Computed values

Within r2SCAN+rVV10, Au2InGaSe4 [I-4] is found to have an opaque-surface solar absorptance α_sol of 68 %, a T_lum (film thickness 10 nm) of 49 %, a width of the hyperbolic frequency range of 0.00 eV and an avg. Im ε_inter for λ from 800 to 2500 nm of 4.4.
Within r2SCAN+rVV10, AgAuSe [P21] is found to have an opaque-surface solar absorptance α_sol of 64 %, a T_lum (film thickness 10 nm) of 45 %, a width of the hyperbolic frequency range of 0.00 eV and an avg. Im ε_inter for λ from 800 to 2500 nm of 5.7.